Within HSE06-D3(BJ)//r²SCAN+rVV10 with a ωB97M-V cluster correction, the etch step (*Ge)2(*GeH)GeH + HF(g) → (*Ge)2GeHF + *GeH2 (HF breaking the Ge-Ge dimer bond) on Ge(100)-(2×1), with one H on each dimer atom (1.28 nm² cell) (remark: r2SCAN+rVV10 missed its lab check on barriers) is found to have an activation barrier (from the adsorbed state) of 1.59 eV.
The reaction O-H* + O-Ti(C5H5)(NMe2)2* → (O)2Ti(C5H5)(NMe2)* + HNMe2 (later ligand exchange; following O-H* + TiCp(NMe2)3 → O-Ti(C5H5)(NMe2)2* + HNMe2; the grafted Ti is bonded to one O of the surface) on OH-functionalized amorphous SiO<sub>2</sub> (4.1 groups/nm²) (lateral cell size 1.45 nm²) was studied in HSE06-D3(BJ)//r²SCAN+rVV10 (remark: r2SCAN+rVV10 missed its lab check on barriers; one patch of a glass that a learned potential made), where its activation barrier equals 0.33 eV, its reverse barrier (from the adsorbed products) equals 0.65 eV and its overall barrier (largest rise from any state to a later one, desorption included) equals 0.34 eV.
The etch step (*N)2(*NH)Si(NH2) + HF(g) + HF(g) → (*N)2(*NH)SiF + HF(g) + NH3(g) (HF replacing NH2, with a second HF as the proton's relay) on (0001) surface of β-Si<sub>3</sub>N<sub>4</sub> with 6.0 NH<sub>2</sub> nm⁻² and 6.0 NH nm⁻² (A = 1.50 nm² per surface cell) was studied in RPBE//r²SCAN+rVV10 (remark: r2SCAN+rVV10 missed its lab check on barriers; a higher saddle may lie on the way; the saddle covers only a later part of the step), where its activation barrier (from the adsorbed state) equals 1.33 eV.
The reaction Si4H10(g) → Si2H5* + Si2H5* (dissociative adsorption; Si2H5 goes to the Si rest atom and Si2H5 to the Si adatom) at an adatom and the nearest rest atom (bare Si and bare Si) on 2×2 adatom structure of clean Si(111) (lateral cell area of 1.54 nm²) was studied in HSE06-D3(BJ)//r²SCAN+rVV10 (remark: r2SCAN+rVV10 missed its lab check on barriers), where its activation barrier (from the adsorbed state) equals 0.32 eV, its transition-state energy (relative to the separated reactants) equals -0.50 eV, its reverse barrier equals 2.30 eV and its overall barrier (largest rise from any state to a later one) equals 0.32 eV.
The etch step (*Ge)GeCl3 → *GeCl + GeCl2(g) (GeCl2 leaving; once the site has reacted with 2 HCl) on Si<sub>0.5</sub>Ge<sub>0.5</sub>(100)-2×1 with one Cl saturating the dangling bond of each dimer atom (at the Ge whose 2.15 Å and 2.49 Å bonds rupture, initially bound to Cl at 2.15, 2.15 and 2.16 Å and to Ge at 2.49 Å, lateral cell area 1.22 nm²) was studied in HSE06-D3(BJ)//r²SCAN+rVV10 with a ωB97M-V cluster correction (remark: r2SCAN+rVV10 missed its lab check on barriers; includes the strain of a crowded layer; one random arrangement of the alloy), where its activation barrier equals 1.04 eV.